{"compound": "O + Bi system (two neutral atoms in free space)", "system": "state: lowest found, energy reference: free atoms", "method": "scalar-relativistic PBE0", "remark": "not checked against measurements", "pair interaction energy at an interatomic distance of 0.5 Å [eV]": 1064.5, "pair interaction energy at an interatomic distance of 0.6 Å [eV]": 596.9, "pair interaction energy at an interatomic distance of 0.7 Å [eV]": 349.9, "pair interaction energy at an interatomic distance of 0.8 Å [eV]": 212.7}
{"compound": "Lu-doped polar orthorhombic HfO2 (Pca2₁) with Lu on 6.25% of cation sites and charge-compensating vacancies on 1.56% of O sites", "system": "cell and ions relaxed to zero stress, single Hf30Lu2O63 SQS cell", "method": "DFT (r2SCAN)", "mean static dielectric constant at fixed strain": 21.4, "low-frequency dielectric constant along [100], the long axis, at constant strain": 19.0, "static dielectric tensor component ε22 at constant strain": 22.9, "εcc(0) at fixed strain, c being the polar axis": 22.3}
{"compound": "4H-carborundum", "system": "carbon–boron defect pair (C_i–B_Si), 4H polytype, charge -1, on the Si site with 4 C at 1.88 to 1.89 Å, atom: C with 1 B at 1.57 Å and 3 Si at 1.83 to 1.93 Å, 1.6 Å from the defect", "method": "r2SCAN ΔSCF", "remark": "such values missed their lab check", "C 1s binding energy shift with respect to the corresponding site in the pristine bulk [eV]": -0.75, "C 1s core-level binding energy shift relative to the average over C sites in the perfect crystal [eV]": -0.72, "initial-state C 1s binding-energy shift with respect to the corresponding site in the pristine crystal [eV]": -0.77, "final-state contribution to the C 1s core-level shift relative to the same site in the perfect crystal [eV]": 0.02}
{"compound": "surface reaction SiN(CH3)2* → N(CH3)2* + Si* on the Si-terminated CoSi2(111) surface", "method": "harmonic transition-state theory on RPBE//rev-vdW-DF2", "remark": "the saddle has no imaginary mode on a rigid slab", "log10 of the forward rate constant in s⁻¹ at 200 °C": 4.9, "log10 of the forward rate constant in s⁻¹ at 300 °C": 6.2, "log10 of the forward rate constant in s⁻¹ at 400 °C": 7.2, "log10 of the site-normalized backward rate constant in s⁻¹ at unit coverages, 300 °C": 11.2}
{"compound": "bromine-passivated (2×1) reconstruction of the silicon (001) surface, outside the reaction site", "system": "reaction SiH2Cl2(g) → SiH2Cl* + Cl* (dissociative adsorption) at the two atoms of one dimer (bare Si and bare Si), periodic surface cell, 2.36 nm²", "method": "r2SCAN+rVV10", "remark": "this method missed its lab check on barriers", "activation energy with respect to the adsorbed reactant [eV]": 0.15, "saddle-point energy relative to the separated reactants [eV]": -0.50, "reverse barrier [eV]": 1.69, "max(Ej − Ei) over all states i and later states j of the reaction path [eV]": 0.15}
{"compound": "SiO2 glass of ordinary density modelled by the bond-switching method", "system": "reaction Si-O + H2O → Si-OH + H-O of one molecule with one Si-O bond, initial adsorbate-free structure, one representative bond, r = 1.61 Å, attacked atom Si (neighbors O ×4), leaving atom O (neighbors Si ×2, bond angle 166°)", "method": "r2SCAN+rVV10", "remark": "the glass is a bond-switching model", "Bader charge on the attacked Si atom [e]": 3.28, "Bader charge of the leaving oxygen [e]": -1.64}
{"compound": "amorphous In-Ga-Zn oxide (In:Ga:Zn = 5:1:6)", "system": "In atom (neighbours O at 2.09, 2.15, 2.15, 2.16 and 2.24 Å; nearest metal Zn at 2.99 Å; 5.34 Å from the defect) at an O vacancy (charge +1; the missing O was bonded to 3 In and 1 Zn; nearest metals Zn at 1.8 Å, In at 2.3 Å, In at 2.5 Å, In at 2.8 Å and In at 2.9 Å)", "method": "LAK on r2SCAN geometries", "remark": "not checked against measurements; a learned potential made the glass; it may ionize in a larger cell; the isotropic part lacks core polarization; this form is never the stable one in HSE06", "a_iso(¹¹⁵In) [MHz]": 94.0, "¹¹⁵In hyperfine coupling tensor principal component (smallest in magnitude) [MHz]": 91.0, "principal value of A(¹¹⁵In) with the second-largest magnitude [MHz]": 91.0, "¹¹⁵In hyperfine coupling tensor principal component (largest in magnitude) [MHz]": 101}
{"compound": "o-hafnium dioxide", "space_group": "Pca21, orthorhombic", "system": "arsenic-on-oxygen substitution (AsO), site 4a (3 Hf, 1 O neighbours, ⟨d⟩ = 2.21 Å), growth regime that favours it most, Δμ(As) = -0.22 eV, Δμ(O) = -4.64 eV", "method": "r2SCAN with HSE06 band edges", "remark": "not checked against measurements", "charge-state +3 formation energy (EF at the VB maximum) [eV]": -2.88, "charge-state +2 formation energy (EF at the VB maximum) [eV]": -0.31, "charge-state +1 formation energy (EF at the VB maximum) [eV]": 2.01, "charge-state 0 formation energy (EF at the VB maximum) [eV]": 5.19, "charge-state -1 formation energy (EF at the VB maximum) [eV]": 8.48, "formation energy with the Fermi level at midgap [eV]": 5.05}
{"compound": "O on N's site in a stack of amorphous HfO2 between TiN(001) electrodes", "system": "electrode plane in contact with the oxide, interface 1, first shell of 5 Ti, defect coverage 8.6×10¹³ cm⁻²", "method": "LAK", "remark": "one site in one model", "QTAIM atomic charge of O [e]": -1.42}
{"compound": "tetragonal Pd5HgP", "space_group": "P4/mmm, tetragonal", "system": "geometry optimized at the r²SCAN level", "method": "DFT (PBEsol)", "vF (Fermi-surface average) [×10⁵ m/s]": 6.20}
{"compound": "a-InGaZnO (In:Ga:Zn = 5:1:3)", "system": "Zn atom (bonded to 4 O at 1.87 to 2.08 Å), quenched structure 2, no defects", "method": "HSE06 on r2SCAN geometries", "remark": "such values missed their lab check; a learned potential made the glass", "C_Q (e²qQ/h) of ⁶⁷Zn [MHz]": -24.0}
{"compound": "NH2/NH-terminated amorphous Si3N4 (4.3 NH2/nm², 4.3 NH/nm²)", "system": "(2,4-dimethylpentadienyl)(ethylcyclopentadienyl)ruthenium adsorbed, supercell area 1.16 nm², p_gas = 10 Pa", "method": "transition-state theory on ωB97M-V//r2SCAN+rVV10", "remark": "not checked against measurements; one patch of a glass that a learned potential made; the slab has a lower form", "log10 of the equilibrium site occupancy (fraction of sites) by the intact molecule at 250 °C, neglecting reactions": -4.5}
{"compound": "third intermediate in the aqueous oxidation of the Ge-Si bond of Ge(SiH3)(OH)2-SiH3 (a cluster model of SiGe) by H2O2 with F⁻", "system": "3 further explicit waters, etchant at 1 mol/L, its parts already together, multistep oxidation; at this point: with the bond broken and nothing in its place", "method": "ωB97M-V/SMD//B3LYP-D4", "IAO charge on the central Ge atom [e]": 0.39, "IAO charge q(Si) of the leaving atom [e]": 1.02}
{"compound": "P42/nmc tetragonal HfO2, Y on 6.25% of cation sites, compensating O vacancies on 1.56% of O sites", "system": "on a (111) polar-phase template at -2% epitaxial strain, in its own energetically favored orientation, one Hf30Y2O63 quasirandom configuration", "method": "HSE06 on r2SCAN+rVV10 geometries", "remark": "not checked against measurements; the tetragonal cell is distorted, and is tetragonal only on average", "theoretical E_gap (counting any defect levels) [eV]": 6.06}
{"compound": "a-InGaZnO (In:Ga:Zn = 4:2:3)", "system": "In atom (bonded to 6 O; 2.81 Å from the defect) at interstitial H (charge -1; as a hydroxyl; nearest metals Zn at 2.3 Å, Zn at 2.5 Å, Zn at 2.7 Å, In at 2.7 Å and In at 2.8 Å)", "method": "DFT (r2SCAN)", "remark": "not checked against measurements; a learned potential made the glass; it may ionize in a larger cell; metals trap two of the electrons, and in HSE06 such forms are almost never as stable as charge +1; without the cell's charged background, about 0.2 eV higher per unit of positive charge; with the core hole its sign may differ", "initial-state In 1s core-level shift (CLS) from the mean In binding energy in the defect-free film [eV]": 0.11, "initial-state In 1s core-level binding energy shift relative to the same atom in the defect-free structure [eV]": 0.28}
{"compound": "Li + Pb system (two neutral atoms in free space)", "system": "energetically lowest electronic state obtained", "method": "scalar-relativistic r2SCAN", "energy of the HOMO with the atoms 0.125 Å apart [eV]": -6.17, "energy of the HOMO with the atoms 0.15 Å apart [eV]": -6.09, "energy of the HOMO with the atoms 0.2 Å apart [eV]": -6.05, "energy of the HOMO with the atoms 0.25 Å apart [eV]": -5.98, "energy of the HOMO with the atoms 0.3 Å apart [eV]": -5.79, "energy of the HOMO with the atoms 0.35 Å apart [eV]": -5.61}